Computed values

[DD-PBE0 on HSE06 geometries] monoclinic HfO2 (P21/c), Sr on Hf's site, charge -1, spin 1/2, about C1 symmetry (remark: this charge is never the stable one): total spin population on the Hf atoms = -0.03 electrons, total spin population on the O atoms = 1.01 electrons, total spin population on the Sr atoms = 0.02 electrons